Calculated properties

When TiNbCN (space group R3m) (+2.25% [1-100]/[0001] shear strain) is calculated with GGA-PBE, the nearest-neighbor distance averaged over all atoms is 2.148 Å, the shortest Nb nearest-neighbour distance is 2.184 Å and the longest center-to-vertex distance in the Nb coordination polyhedron is 2.250 Å.
We ran PBE+U on Rb2In2V2O7 (space group P-31m) and found that its cell parameter a is 5.505 Å and its lattice parameter c is 7.359 Å.
We ran r2SCAN meta-GGA on hexagonal lanthanum(III) oxide (biaxial ε∥ = -3%, (0001) plane) and found that its computed band gap is 4.35 eV. As measured, unstrained La2O3 (P-3m1) has a band gap of 5.5 eV.
We ran GGA-PBE on NaCl-type mercuric sulfide (pressurized to 4 GPa) and found that its DOS within ~0.2 eV of EF is 0.425 states/eV per atom and its average Fermi velocity is 5.411 10⁵ m/s.
When WReSe4 (space group P-6m2) (at 1 GPa) is calculated with PBE+D3(BJ), the cell parameter a is 3.248 Å, the lattice parameter c is 12.60 Å, the mass density is 9.895 g/cc, the nearest-neighbor distance averaged over all atoms is 2.528 Å, the shortest Re nearest-neighbour distance is 2.525 Å and the longest center-to-vertex distance in the Re coordination polyhedron is 2.525 Å.
When InAl3O6 (space group R-3) (R3 order with 12% unlike pairs) is calculated with mBJ, the electron band mass is 0.48 mₑ.
We ran GGA-PBEsol on SrPd2Ge2 (space group I4/mmm) and found that its atomic volume is 19.5 Å³/atom.
We ran GGA-PBEsol on TiWTaC3 (space group P3m1) and found that its atomic volume is 10.4 Å³/atom.
When ordered HfSn0.5Si0.25Ge0.25O4 (space group P-4m2) (uniaxial strain ∥ [110]: +0.8%) is calculated with GGA-PBEsol, the atomic volume is 12.2 Å³/atom.
We ran revTPSS on Nb2S3Se (space group P3m1) (remark: doubtful: it includes the strain energy of another functional's geometry) and found that its formation energy from the elements is -1.03 eV atom⁻¹.
We ran GGA-PBEsol on Li6CS (space group P-6m2) and found that its DOS within ~0.2 eV of EF is 0.111 states/eV per atom.
When ordered Mg0.5Hg0.5S (space group P4/mmm) is calculated with GGA-PBE, the DOS within ~0.2 eV of EF is 0.220 states/eV per atom, the average Fermi velocity is 5.277 10⁵ m/s, the polycrystalline shear modulus in the Voigt-Reuss-Hill approximation is 27.37 GPa, the Young's modulus E in the Hill approximation is 72.81 GPa, the elastic stiffness coefficient c11 is 115.9 GPa and the elastic stiffness coefficient c12 is 42.46 GPa.